DFT results

At the r2SCAN on r2SCAN+rVV10 geometries level, a C atom (bonded to H, O and 2 C; one of 4 alike) of intact adsorbed Hf(OiPr)4 on α-cristobalite SiO$_2$ (101) with silanol number α$_{OH}$ = 4.9 nm⁻² (single silanols) (adsorbate coverage of 0.61 per nm²) (remark: at best metastable, as a reacted form is lower) shows a Bader charge of C (ground state) of 0.62 e, a Bader charge of C (with the core hole, counting its charge) of -0.54 e, an adsorbate's gain of Bader electrons with the core hole (which overstates the charge transfer) of 0.06 and a range of the initial-state C 1s shifts over the like atoms (highest less lowest) of 0.10 eV.